First-principles data

When low-density a-InGaZnO4 (5.53 g/cm³) with interstitial H (structure 6, 168 atoms per cell) is calculated with HISS (remark: a learned potential made the glass; not checked against measurements), the transition level below conduction band (+1/-1, between each charge's most stable site, counting only the hydride at -1) is -0.43 eV and the transition level below conduction band (+1/-1, between each charge's most stable site) is -0.16 eV.